DFT results

At the WC level, HfSi (hafnium monosilicide) in P6_3/mmc (remark: doubtful: it includes the strain energy of another functional's geometry) shows a total energy with respect to the Pnma structure of 743.3 meV atom⁻¹.

According to WC, HgO in P63mc (remark: doubtful: it includes the strain energy of another functional's geometry) has a total energy with respect to the Pnma structure of 140.6 meV atom⁻¹.

At the LDA level, MoZrSi in I4/mmm (remark: doubtful: it includes the strain energy of another functional's geometry) shows a total energy with respect to the Pnma structure of 84.70 meV atom⁻¹.

At the SCAN level, PdTiGe in P-6m2 (remark: doubtful: it includes the strain energy of another functional's geometry) shows a total energy with respect to the Pnma structure of 67.61 meV atom⁻¹.

According to TPSS, VS (vanadium monosulfide) in F-43m (remark: doubtful: it includes the strain energy of another functional's geometry) has a total energy with respect to the Pnma structure of 213.8 meV atom⁻¹.

At the vdW-DF-cx level, NbNiSi in Imma (remark: doubtful: it includes the strain energy of another functional's geometry) shows a total energy with respect to the Pnma structure of 59.51 meV atom⁻¹.

According to SCAN, IrGe in P6_3/mmc (remark: doubtful: it includes the strain energy of another functional's geometry) has a total energy with respect to the Pnma structure of 55.93 meV atom⁻¹.

According to r2SCAN+rVV10, CSe2 in Pna21 has a total energy with respect to the Pnma structure of 4.91 meV atom⁻¹.

At the SCAN+rVV10 level, SnAuZr in P6_3/mmc (remark: doubtful: it includes the strain energy of another functional's geometry) shows a total energy with respect to the Pnma structure of 32.81 meV atom⁻¹.

According to AM05, Ni2Ge (dinickel germanide) in P-62m (remark: doubtful: it includes the strain energy of another functional's geometry) has a total energy with respect to the Pnma structure of 9.54 meV atom⁻¹.

At the WC level, CdI2-type hafnium diselenide (remark: doubtful: it includes the strain energy of another functional's geometry) shows a total energy with respect to the Pnma structure of -179.1 meV atom⁻¹.